Simulation summary

formula; symmetry; case; functional; remark; result
gas-phase dissociative ionization e⁻ + SiH2(NCMe) → SiH(NCMe)⁺ + H + 2 e⁻; -; NCMe: acetonitrile; ωB97M-V//ωB97X-D3(BJ); not checked against measurements; thermodynamic threshold energy at 0 K 9.21 eV
undercoordinated Si atom (two bonds to O, one to Si, one dangling) near the boundary between SiO2 and the (110) surface of Si0.75Ge0.25 strained to a Si substrate; -; 1.4 Å into the amorphous SiO2 from interface 1, total charge 0, reaction: Si-H + H2O → Si-OH + H2; r2SCAN + transition-state theory with a kT/h prefactor; "one path at one site in one model; the products have a lower arrangement; not checked against measurements"; "log10(k_reverse [s⁻¹]) at 125 °C, incl. ZPE -8.8; log10(k_reverse [s⁻¹]) at 400 °C, incl. ZPE 0.3"
freestanding (100)-oriented antipolar Pbca ZrO2 thin film with a thickness of 6 cation layers; -; top and bottom surfaces each with 2 H2O added per 27 Å², Miller indices of the 10.1 × 5.3 × 5.1 Å cell; one-shot HSE06 on r2SCAN+rVV10 orbitals and geometries; not checked against measurements; "total energy referenced to the bulk monoclinic (P21/c) crystal and isolated H2O molecules at T = 0 K 45.1 meV per cation; E(parent bulk) − E(monoclinic P21/c bulk) 54.5 meV per cation"
TaN/a-HfO2/TaN metal–insulator–metal (MIM) stack with (001) electrode faces; -; interface index 2; PBEsol; "one small model of the interface; the same calculation in HSE06 failed its lab check on electron barriers"; p-type SBH, E_F − E_VBM(oxide) 3.28 eV
tetragonal (P42/nmc) ZrO2 with Si on 6.25% of the cation sites; -; clamped to the polar phase's (001) plane at 0% biaxial strain, in its own lowest orientation, one quasi-random Zr30Si2O64 cell; r2SCAN+rVV10; the tetragonal cell is distorted, and is tetragonal only on average; "average Bader charge per Si atom 3.31 e; average Bader charge per Zr atom 2.69 e; average Bader charge per O atom -1.37 e"
RhO(chd) adsorbed on Rh(111); -; chd: 1,3-cyclohexadiene; rev-vdW-DF2; this method missed its lab check; energy of formation from Rh(s), CH4(g), H2O(g) and H2(g) 5.93 eV
amorphous InGaZnO4 with one O atom replaced by N; -; on O site, pre-defect bond distances to Zn/In/In = 1.96/2.03/2.08 Å, E_C − E_F = 0, w.r.t. ½N2 and ½O2; DD-PBE0; "a learned potential made the glass; not checked against measurements, and a related check on crystals missed; a single hole may be bound too weakly; one site in one model"; E_f (q = 0) 4.37 eV
gas-phase abstraction from GeCl4 by SiCl3 to form GeCl3 and SiCl4; -; -; ωB97M-V//ωB97X-D3(BJ); -; "Eckart tunneling correction factor for the highest transition state at 100 °C 1.1; Eckart tunneling correction factor for the highest transition state at 200 °C 1.1; Eckart tunneling correction factor for the highest transition state at 300 °C 1; Eckart tunneling correction factor for the highest transition state at 400 °C 1"
bare TiN(100); -; Si atom (bonded to 4 Cl, and to N of the surface) of intact adsorbed SiCl4, coverage 0.86 per nm²; r2SCAN ΔSCF on r2SCAN+rVV10 geometries; "its lab check passed, but had no case like this; at best metastable, as a reacted form is lower"; Fermi-referenced Si 2p3/2 XPS binding energy calibrated to a single measured peak 101.97 eV
gas-phase dissociative attachment (e + TaF5(NH3) → F + TaF4(NH3)⁻, anion made up of weakly associated fragments); -; -; B2GP-PLYP-D3(BJ)//ωB97X-D3(BJ); not checked against measurements; thermodynamic threshold energy at 0 K 5.23 eV
alpha-quartz SiO2; -; substitutional boron on the silicon site adjacent to substitutional germanium on the silicon site, charge 0, spin 1/2, about C1 symmetry, nucleus: Ge with 4 O at 1.72 to 1.77 Å, part of the defect, 1.77 Å from the atom with the most spin; HSE06; -; "⁷³Ge quadrupolar coupling constant -10.9 MHz; quadrupolar asymmetry parameter η_Q 0.84; Voronoi atomic spin population ρ -0.006 electrons; integrated s spin density inside the atomic PAW sphere -0.007 electrons; p contribution to the site's PAW-sphere spin magnetisation -0.014 electrons; d-projected spin magnetization within the atom's PAW sphere 0.007 electrons"
dissociative electron attachment to gas-phase CHClBrI yielding I⁻ and CHClBr; -; -; CCSD(T)//ωB97X-D3(BJ); not checked against measurements; thermodynamic threshold energy at 0 K -1.06 eV
amorphous In-Ga-Zn oxide (In:Ga:Zn = 2:1:3); -; "Zn atom (bonded to 3 O and 1 H; to 4 O without the defect; 1.74 Å from the defect) at an O vacancy holding two H (charge 0; as two H on metals; the missing O was bonded to 1 In, 1 Ga and 2 Zn; nearest metals Ga at 1.9 Å, Zn at 2.1 Å, Zn at 2.1 Å, In at 2.4 Å and Zn at 3.3 Å)"; HSE06 on r2SCAN geometries; "such values missed their lab check; a learned potential made the glass"; ⁶⁷Zn NMR quadrupolar coupling parameter C_Q 21.3 MHz
bare, unpassivated (001) surface of the C54 polymorph of TiSi2; -; "Ge atom (in GeH3; bonded to 3 H, and to Si and Ti of the surface) of reacted GeH4 (split into GeH3 (on Si and Ti) and H (on Si and Ti)), 0.64 nm⁻² coverage"; RPBE ΔSCF on r2SCAN+rVV10 geometries; "its lab check passed, but had no case like this; the thin slab distorts; the surface is metastable, as it has a lower form; a 3p hole stands in for the 3d one; other products may be lower"; Fermi-referenced Ge 3d5/2 XPS binding energy calibrated to a single measured peak 29.82 eV
SiH(NMe2)3 adsorbed on bare NiSi(010), in the setting Pnma, whose b is the shortest axis; -; coverage 0.89 per nm², reacted: split into SiC6H18N3 (on Si) and H (on Ni), 1 Si-H bond opened; vdW-DF2; "not checked against measurements; the thin slab distorts; the surface is metastable, as it has a lower form; other products may be lower"; energy of reactive adsorption from the gas phase, negative for exothermic adsorption -0.65 eV
molybdenite (MoS2); P6_3/mmc; aluminum interstitial; r2SCAN+rVV10 with HSE06 band edges; "a further charge may be stable; a charge may not be stable; a lower state may be missing"; highest stable charge state 3 e
the gas-phase dissociative ionization e⁻ + P(vinyl)2 → P(vinyl) + C2H3⁺ + 2 e⁻; -; -; CCSD(T)//ωB97X-D3(BJ); not checked against measurements; thermodynamic threshold energy at 0 K 11.74 eV
TaF3* on Si-terminated TaSi2(10-12); -; -; detailed balance with unit sticking on rev-vdW-DF2; "this method missed its lab check on binding energies; some starts fell apart, so it may be short-lived"; "common logarithm of the desorption rate coefficient k_des in s⁻¹ at 200 °C -14.8; common logarithm of the desorption rate coefficient k_des in s⁻¹ at 300 °C -9.3; common logarithm of the desorption rate coefficient k_des in s⁻¹ at 400 °C -5.4"
isolated system of one neutral hydrogen atom and one neutral magnesium atom; -; lowest electronic state found, unrestricted calculation; scalar-relativistic r2SCAN; -; "net number of unpaired spins at a separation of 0.05 Å 1; net number of unpaired spins at a separation of 0.07 Å 1; net number of unpaired spins at a separation of 0.1 Å 1; net number of unpaired spins at a separation of 0.125 Å 1; net number of unpaired spins at a separation of 0.15 Å 1; net number of unpaired spins at a separation of 0.2 Å 1"
disordered RuO2 layer on Ru(0001), with 3.8 OH per nm² (a model of ruthenium's native oxide); -; full inhibitor layer of acetic acid (bound by AcOH + OH* → C2H3O2* + H2O), 1.57 nm² supercell, coverage of 3.8 molecules/nm²; r2SCAN+rVV10; "this method missed its lab check on layers' densities and losses; one patch of a glass that a learned potential made; sensitive to the site"; "mean ΔE_rxn per molecule -0.50 eV; ΔE for re-adding the most weakly bound molecule to the layer -0.27 eV"
gaseous AsFBr2; -; name: dibromofluoroarsine; r2SCAN-D4//ωB97X-D3(BJ); this method's mean absolute error is over its lab check's limit; VIE 10.28 eV
GaAl7N8; Cm; substitutional carbon on the aluminum site, ordered alloy, 4-fold N-coordinated 4b site, mean host bond length 1.89 Å, pure-element chemical potentials; r2SCAN with HSE06 band edges; not checked against measurements; "formation energy ΔE_f with the Fermi level at the center of the bandgap 6.95 eV; thermodynamically stable charge state at E_F = E_VBM + E_g/2 1 e"
gas-phase reaction ZrMe4 + H2O → ZrMe3(OH) + CH4; -; -; ωB97M(2)//PBE0-D3(BJ); "not checked against measurements; the reactants first form a complex; the barrier from the reactants' complex may be much higher"; H_TS − ΣH(separated reactants) at 298 K, one step -13.6 kJ/mol
MgO; Fm-3m; substitutional boron on the magnesium site adjacent to substitutional sodium on the magnesium site, charge 0, Cs symmetry, atom: the defect's Na, with 6 O and 1 B as neighbours; r2SCAN; -; "largest eigenvalue of the on-site force-constant matrix (all other atoms held fixed) 13.0 eV/Å²; second-largest eigenvalue of the single-atom Hessian (all other atoms frozen) 9.87 eV/Å²; lowest eigenvalue of the single-atom Hessian (all other atoms frozen) 8.85 eV/Å²"